First-principles data

initially bare W(110), after adsorbing 14.2 S per nm², removal of one surface atom as WS3(g), 0.85 nm² cell; r²SCAN+rVV10 (remark: not checked against measurements; a rebuilt layer, which a real surface needn't reach; an upper bound); lowest-energy removal cost among the sites examined, any ligands taken off the surface: 2.46 eV
α-quartz SiO2(10-10) with 7.6 vicinal silanols per nm², after adsorbing 3.1 HF per nm², removal of one surface atom as H2O(g), 1.31 nm² cell; rev-vdW-DF2//r²SCAN+rVV10 (remark: not checked against measurements; an upper bound); lowest-energy removal cost among the sites examined, any ligands taken off the surface: 0.53 eV
H-passivated 4H-SiC(000-1), one H on each outermost C, after 3.1 HF per nm² have been taken up, removal of one surface atom as SiF3(g), simulation cell with a 0.98 nm² cross-section parallel to the surface; RPBE//r²SCAN+rVV10 (remark: not checked against measurements; a rebuilt layer, which a real surface needn't reach; an upper bound; on the hexagonally stacked one of this polytype's two terraces); lowest-energy removal cost among the sites examined, any ligands taken off the surface: 3.24 eV
initially bare In0.5Ga0.5As(110), after adsorbing 12.3 Cl per nm², removal of one surface atom as AsCl3(g), 1.46 nm² cell; HSE06//r²SCAN+rVV10 (remark: not checked against measurements; a rebuilt layer, which a real surface needn't reach; an upper bound; the alloy is an ordered stand-in); lowest-energy removal cost among the sites examined, any ligands taken off the surface: 2.18 eV
Si–Co–Si-terminated CoSi2(111) dosed from the pristine state to 8.2 adsorbed S per nm², removal of one surface atom as Co(g), simulation cell with a 1.10 nm² cross-section parallel to the surface; rev-vdW-DF2//r²SCAN+rVV10 (remark: not checked against measurements; a rebuilt layer, which a real surface needn't reach; an upper bound); lowest-energy removal cost among the sites examined, any ligands taken off the surface: 6.40 eV
O/Au(111) with 10.3 O atoms nm⁻² adsorbed on the originally clean surface, removal of one surface atom as Au(g), simulation cell with a 0.87 nm² cross-section parallel to the surface; RPBE//r²SCAN+rVV10 (remark: not checked against measurements; a rebuilt layer, which a real surface needn't reach; an upper bound); lowest-energy removal cost among the sites examined, any ligands taken off the surface: 2.58 eV
initially bare Rh(100), after adsorbing 20.9 Cl per nm², removal of one surface atom as RhCl(g), 1.15 nm² cell; r²SCAN+rVV10 (remark: not checked against measurements; a rebuilt layer, which a real surface needn't reach; an upper bound; r2SCAN+rVV10's magnetism here may be an artefact); lowest-energy removal cost among the sites examined, any ligands taken off the surface: 5.13 eV
GaAs(110) + 8.9 H/nm² (adsorbed on the bare surface), removal of one surface atom as GaH(g), simulation cell with a 1.35 nm² cross-section parallel to the surface; RPBE//r²SCAN+rVV10 (remark: not checked against measurements; an upper bound); lowest-energy removal cost among the sites examined, any ligands taken off the surface: 3.19 eV